compound; space group; system; method; result
orthorhombic ScY3O6; Cmc21; neutral F interstitial, supercell of 40 atoms; DFT (PBEsol); "net spin moment of the cell 0.987 μB; largest spin moment on one atom 0.141 μB"
rhombohedral ZrSHCl; R3m; neutral S vacancy, supercell size: 28 atoms, reference: pure elements; PET-OMat-S+D3(BJ) (machine-learned potential); formation energy 3.34 eV